DFT results

## amorphous HfO$_{2}$ surface bearing 6.7 OH groups per nm², tetraisopropoxohafnium adsorbed, 2.39 nm² periodic slab, gas held at 10 Pa
transition-state theory on HSE06-D3(BJ)//r2SCAN+rVV10 results
remark: not checked against measurements; one patch of a glass that a learned potential made
log10(θ) at adsorption-desorption equilibrium for the intact molecule, 250 °C, reactions ignored: 0.0

## clean Cu(111), bis(N,N'-diisopropylacetamidinato)manganese adsorbed, 1.48 nm² periodic slab, gas held at 10 Pa
transition-state theory on optB88-vdW//r2SCAN+rVV10 results
remark: not checked against measurements; crowded by its periodic images; the adsorbed molecule has a nearly broken bond
log10(θ) at adsorption-desorption equilibrium for the intact molecule, 250 °C, reactions ignored: 0.0

## W(110) with a (2×1) overlayer of 0.5 ML O in threefold hollow sites, tetrakis(dimethylamido)hafnium adsorbed on a full inhibitor layer of aniline (bound by aniline → C6H6N* + ½ H2; 3.5 per nm²), less one molecule per cell,, 1.70 nm² periodic slab, gas held at 10 Pa
transition-state theory on r2SCAN+rVV10 results
remark: not checked against measurements; with estimated vibrations
log10(θ) at adsorption-desorption equilibrium for the intact molecule, 250 °C, reactions ignored: -5.2

## TiN (100), bare, Mo(CO)6 adsorbed on a full inhibitor layer of trimethoxy(phenyl)silane (bound by SiPh(OMe)3 → SiC8H11O2* + CH3O*; 1.1 per nm²), less one molecule per cell,, 1.78 nm² periodic slab, gas held at 10 Pa
transition-state theory on optB88-vdW//r2SCAN+rVV10 results
remark: not checked against measurements; its electronic state is in doubt; with estimated vibrations
log10(θ) at adsorption-desorption equilibrium for the intact molecule, 250 °C, reactions ignored: 0.0

## amorphous SiO$_{2}$ surface bearing 4.1 OH groups per nm², bis(1-dimethylamino-2-propoxo)copper adsorbed on a full inhibitor layer of (dimethylamino)trimethylsilane (bound by SiMe3(NMe2) + H* → SiC3H9* + C2H7N; 2.8 per nm²), 1.45 nm² periodic slab, gas held at 10 Pa
transition-state theory on r2SCAN+rVV10 results
remark: not checked against measurements; crowded by its periodic images; one patch of a glass that a learned potential made; the slab has a lower form; with estimated vibrations
log10(θ) at adsorption-desorption equilibrium for the intact molecule, 250 °C, reactions ignored: -9.2

## clean Ru(0001), bis(cyclopentadienyl)cobalt adsorbed on a full inhibitor layer of bis(dimethylamino)dimethylsilane (bound by SiMe2(NMe2)2 → SiC6H17N2* + ½ H2; 1.9 per nm²), less one molecule per cell,, 1.57 nm² periodic slab, gas held at 10 Pa
transition-state theory on rev-vdW-DF2//r2SCAN+rVV10 results
remark: not checked against measurements; with estimated vibrations
log10(θ) at adsorption-desorption equilibrium for the intact molecule, 250 °C, reactions ignored: -2.7